Simulation summary

r2SCAN predicts that an In atom (bonded to 6 O; 3.46 Å from the defect) at an O vacancy holding one H (charge -1; as H on metal; the missing O was bonded to 2 In and 1 Ga; nearest metals In at 1.8 Å, Ga at 2.1 Å, In at 2.4 Å, In at 3.5 Å and Ga at 3.5 Å) in melt-quenched amorphous InGaZnO4 (quench rate 270 K/ps) (remark: such values missed their lab check, which had only other elements; a learned potential made the glass; it may ionize in a larger cell; metals trap two of the electrons, and in HSE06 such forms are almost never as stable as charge +1; the sign means little, as η is near 1) has a C_Q(¹¹⁵In) of -198 MHz and a ηQ of 0.99.